Computed values

According to HSE06 on r2SCAN geometries, an In atom (with a share of the trapped electrons; neighbours O at 2.14, 2.22, 2.24, 2.41 and 2.47 Å; nearest metal Zn at 2.61 Å; 2.01 Å from the defect) at an O vacancy holding one H (charge -1; as H on metal; the missing O was bonded to 3 In and 1 Zn; nearest metals Zn at 1.7 Å, In at 2.0 Å, In at 2.3 Å, In at 2.3 Å and Zn at 3.0 Å) in a-InGaZnO4 (remark: such values missed their lab check, which had only other elements; a learned potential made the glass; it may ionize in a larger cell; metals trap two of the electrons, and in HSE06 such forms are almost never as stable as charge +1; the sign means little, as η is near 1) has a quadrupole coupling C_Q of ¹¹⁵In of 212 MHz and a field-gradient asymmetry η of 0.99.